Calculated properties

| compound | method | remark | result |
|---|---|---|---|
| tetragonal AlGaAs2(100) [zincblende (110)]/ferroelectric orthorhombic HfO2(110) heterojunction | r²SCAN+rVV10 with HSE06 band edges | - | valence band offset E_v(AlGaAs2) − E_v(HfO2) 3.57 eV; conduction band offset E_c(AlGaAs2) − E_c(HfO2) -0.72 eV |
| Ca(111) on a TiB(210) substrate | r²SCAN+rVV10 | - | work of separation 2.07 J m⁻²; adhesion work (no more than twice the surface energy of the metal) 1.12 J m⁻²; equilibrium contact angle 0 deg; equilibrium interfacial distance d_0 2.26 Å |
| cubic DyH2(110)/Ruddlesden-Popper Ca3Ti2O7(100) interface | r²SCAN+rVV10 with HSE06 band edges | this method failed a lab check: a barrier's change between two metals on one substrate; 4f levels left out | n-type barrier height 0.24 eV; p-type barrier height 3.80 eV |
| TiZn3 on Ga2AsSb(001) | r²SCAN with HSE06 band edges | this method failed its lab check | n-type barrier height 0.18 eV; p-type barrier height 0.24 eV |